DFT results

compound, symmetry, system, measured, functional, remark, result
perovskite BaZrS₃, Pnma, -, -, PET-OMat-S (machine-learned potential), -, mean atomic volume 25.4 Å³/atom
1T-HfSe₂, -, biaxially strained by +0.5% in the (0001) plane, -, PBE+D3(BJ), -, lattice strain Δd/d_0 of the (0001) planes -0.198 %
RuIrNi, I4mm, -, -, DFT (PBEsol), -, ab-plane ρ × λ 4.136 10⁻¹⁶ Ω m²; ρλ figure of merit for c-axis transport 6.630 10⁻¹⁶ Ω m²
Ti₂NbN₃, Immm, uniaxially strained by +1.5% along [100], -, DFT (PBE), -, mean density of states in a window of roughly ±0.2 eV centred on E_F 0.441 states/eV per atom; strain energy E_s 2.455 meV atom⁻¹; uniaxial stress (tension positive) 5.428 GPa
Sc2PCl, Fmmm, -, -, SevenNet-0 (machine-learned potential), doubtful: it relaxed to a cell whose proportions differ from the given one's by over 8%, mean atomic volume 20.2 Å³/atom
laurite (RuS₂), -, -, -, DFT (PBE), -, K_0 173 GPa
HfSeS, P3̄m1, biaxially strained by +3% in the (0001) plane, -, optB88-vdW, without LO-TO splitting, maximum zone-center phonon frequency (no LO-TO splitting) 304 cm^-1
rutile HfO₂, P4₂/mnm, -, HfO2 (phase not stated): density = 10.108 g/cm³ (X-ray diffraction), r2SCAN meta-GGA, -, crystallographic density D_x 9.398 g/cm^3; c-axis lattice parameter 3.206 Å
Eu2Mn9Ru5, I-42m, -, -, PBE+U, -, formation enthalpy 0.33 eV per atom
NiAg3, P4/mmm, -, -, DFT (PBEsol), -, crystallographic density D_x 10.58 g/cm^3; average nearest-neighbor distance 2.677 Å; a 2.818 Å; c-axis lattice parameter 7.554 Å; average Ni-site bond length (14 nearest neighbors) 2.847 Å
Cd4HgSe5, R3m, -, -, r2SCAN+D4, doubtful: it includes the strain energy of another functional's geometry, formation enthalpy -0.63 eV per atom
Cd₂Sn₂S₃Se, Cm, at 4 GPa, -, WC, doubtful: so small a gap may close between the k-points, calculated band-gap energy 0.02 eV
Li2CoOF2, P4/nmm, -, -, r2SCAN meta-GGA, -, "calculated lowest unoccupied minus highest occupied band energy on the Brillouin-zone sampling grid (can exceed the band gap, 0 if smaller than 0.1 eV) 0.19 eV"
TaMo₇N₈, P3m1, -, -, WC, doubtful: it includes the strain energy of another functional's geometry, formation enthalpy -0.68 eV per atom
spinel MgIn₂O₄, Fd3̄m, -, -, PET-MAD-S 1.6 (machine-learned potential), -, K_0 150 GPa
SiSn, Pmm2, -, -, GFN1-xTB (tight binding), -, mean atomic volume 27.2 Å³/atom